Simulation summary

## HfTi2N [Cmmm]
r2SCAN results
resistivity rise at 300 K: 0.42 % per K
resistivity at 77 K: 2.3 μΩ cm
resistivity of 8nm wire along best of three axes at 300 K: 34 μΩ cm
current weighted mean free path at 300 K: 9.0 nm
Drude lifetime at 300 K: 18 fs
electronic thermal conductivity by Wiedemann Franz at 300 K: 35 W/(m K)

## Sr2Sn2AsP [P4mm]
PBEsol with spin–orbit coupling results
resistivity rise at 300 K: 0.34 % per K
resistivity at 77 K: 8.5 μΩ cm
resistivity of 8nm wire along best of three axes at 300 K: 57 μΩ cm
current weighted mean free path at 300 K: 7.0 nm
Drude lifetime at 300 K: 7.8 fs
electronic thermal conductivity by Wiedemann Franz at 300 K: 19 W/(m K)